Computed values

With r2SCAN molecular dynamics, we obtain for a recoiling Se atom in tungsten(IV) selenide (WSe₂) (2H, 3-fold W-coordinated PKA, 150 atoms, T = 0 K, r2SCAN+rVV10 lattice constants, PKA direction [-1 0.24 0.76 0.03] at 38° to a bond, impact parameter 1.0 Å on the Se atom 3.1 Å ahead) a peak displacement of the struck atom (6.91 eV recoil) of 1.09 Å, a peak displacement of the struck atom (11.9 eV recoil) of 1.93 Å, a peak displacement of the struck atom (14.3 eV recoil) of 2.48 Å, a peak displacement of the struck atom (17.2 eV recoil) of 2.85 Å, a peak displacement of the struck atom (20.6 eV recoil) of 3.18 Å and a peak displacement of the struck atom (24.8 eV recoil) of 3.61 Å.
With r2SCAN molecular dynamics, we obtain for a recoiling B atom in boron nitride (BN) [F-43m] (184-atom simulation box at 0 K, 4 bonded N neighbours, impulse along [0.27 -0.77 1] at 48° to the direction towards one of them, B atom 2.5 Å forward along the recoil axis and 0.6 Å off it) a peak displacement of the struck atom (74 eV recoil) of 3.84 Å, a peak displacement of the struck atom (88.7 eV recoil) of 4.04 Å, a peak displacement of the struck atom (106 eV recoil) of 6.18 Å, a peak displacement of the struck atom (117 eV recoil) of 7.12 Å and a peak displacement of the struck atom (128 eV recoil) of 7.09 Å.